Cd2OS (P3m1, trigonal), at 1 GPa; r2SCANh; calculated bandgap energy 0.49 eV
LiAgTe (F-43m); rSCAN; calculated bandgap energy 1.17 eV
Cu2HgSiSe4 (I-42m, tetragonal), -4.5% (001) biaxial strain; HISS+SOC; calculated bandgap energy 1.76 eV
Zn2HfO4 (Imma, orthorhombic); LDA; calculated bandgap energy 2.05 eV
C (Fd-3m, cubic), uniaxially strained by -1% along [110]; HSE06; calculated bandgap energy 5.29 eV [experiment: unstrained C (diamond, Fd-3m): band gap 5.5 eV (300 K)]
BaSn2O3 (C2/c, monoclinic); HSE06; calculated bandgap energy 1.74 eV
ScPt2Ag (P4/mmm), on the lattice of ScPt2Zn; WC+SOC; calculated bandgap energy 0.00 eV
LiRh2Sn (Fm-3m, cubic); PBEsol+SOC; calculated bandgap energy 0.00 eV
MgHg7SSe7 (P3m1, trigonal); optB88-vdW; calculated bandgap energy 0.00 eV
CoRu3Pd4Si4 (I-42m, tetragonal); PBEsol; calculated bandgap energy 0.00 eV
Hg2STe (P3m1, trigonal), in the Cd2STe lattice; r2SCAN0 (remark: doubtful: the k-mesh, or the interpolation on it, may be too coarse); calculated bandgap energy 0.41 eV
Ba2BeAs2 (Cmc21); r²SCAN; calculated bandgap energy 0.00 eV
Sr4PbTe5 (I4/mmm, tetragonal); evGW0@r2SCAN; calculated bandgap energy 1.96 eV
B11 AgTi (P4/nmm); HSE06; calculated bandgap energy 0.00 eV
MgRh3B (Pm-3m); HSE06; calculated bandgap energy 0.00 eV
RbYTe2 (P63/mmc, hexagonal); HSE06; calculated bandgap energy 2.10 eV
AsNO (P32, trigonal), in the PNO lattice; HSE06; calculated bandgap energy 4.27 eV
Li7TaO6 (R3, rhombohedral), -1.2% (0001) biaxial strain; LDA; calculated bandgap energy 4.44 eV
NaSc2BiO6 (R3, rhombohedral), at 4 GPa; revPBE0+SOC; calculated bandgap energy 4.35 eV
La2PtSe (P4/mmm); WC; calculated bandgap energy 0.00 eV
B2 AuMg, +0.75% (001) biaxial strain; AM05; calculated bandgap energy 0.00 eV
NbCoSi (F-43m, cubic), uniaxially strained by +1.5% along [111]; r2SCAN50; calculated bandgap energy 3.56 eV
Mg3Zn2S3Se2 (R3m), on the lattice of Cd3Zn2S3Se2; HSE06; calculated bandgap energy 2.82 eV
Nb5Ni (Cmmm, orthorhombic), at 15 GPa; PBEsol; calculated bandgap energy 0.00 eV
Th3P4-type Hf3N4, uniaxially strained by -3% along [110]; rMGGAC; calculated bandgap energy 1.46 eV [experiment: unstrained Hf3N4 (cubic Th3P4 type, I-43d): band gap 1.8 eV (nearly direct; spectroscopy combined with theory, soft X-ray spectroscopy)]
CsKLi2Te2 (P4mm, tetragonal); HISS; calculated bandgap energy 3.21 eV
Ga3PAsSb (Imm2); WC; calculated bandgap energy 0.18 eV
RbK2ScCl6 (R-3, rhombohedral); revM11; calculated bandgap energy 10.69 eV
SnTe2 (R-3m, rhombohedral); HSE12; calculated bandgap energy 0.00 eV
InCdVBr6 (P312), on the lattice of InMnVBr6; PBEsol; calculated bandgap energy 0.00 eV
Fr2NaGaCl5F (I4mm); DD-r2SCANH; calculated bandgap energy 6.41 eV
PtS2 (R-3m, rhombohedral), -1.2% (0001) biaxial strain; evGW0@r2SCAN; calculated bandgap energy 1.40 eV [experiment: unstrained PtS2 (P-3m1): band gap 0.95 eV (layer-type structure)]